Simulation summary

OH-terminated anatase TiO<sub>2</sub>(001) (4.7 terminal OH nm⁻²), surface Ti atom (bonded to 5 O, and to N of the adsorbate; 1.6 Å below the adsorbate-free surface's top heavy atom) beside intact adsorbed benzotriazole, adsorption density 0.78 nm⁻² by r2SCAN+rVV10 (remark: the real surface's full reconstruction is left out) → smallest bond length d(Ti–O) 1.84 Å, largest bond length d(Ti–O) 1.97 Å, Ti–N bond length to the adsorbate 2.35 Å